compound  symmetry  system  method  result
C₄H₅NO₄Se  P-1, #2  uniaxial [010] strain of +2.4%, laterally clamped  HSE06+D3(BJ)  calculated lowest direct bandgap 4.815 eV; elastic strain energy 0.177 meV/atom; uniaxial stress (+ tensile, − compressive) 0.353 GPa
AuVF6  R-3  -  WC  calculated lowest direct bandgap 0.797 eV
zirconium(IV) sulfide (ZrS₂)  R-3m, #166  -  HSE06+D3(BJ)  calculated lowest direct bandgap 2.489 eV
PbZr₂SrBa₂O₉  P-3m1, #164  -  HSEsol  calculated lowest direct bandgap 4.904 eV
carbon diselenide (CSe₂)  Cmce, #64  pressure: 3 GPa  HSE06+D3(BJ)  calculated lowest direct bandgap 2.100 eV; directionally averaged hole effective mass (harmonic mean) 0.446 m_0
monosilane (SiH₄)  C2/c, #15  -  DFT-LDA  calculated lowest direct bandgap 6.226 eV
MgAsF₅  Immm, #71  -  v2-sregTM  calculated lowest direct bandgap 2.996 eV
Cd₃Mg₂S₃Se₂  Imm2, #44  +0.5% axial strain in the [001] direction  PBEsol0  calculated lowest direct bandgap 2.890 eV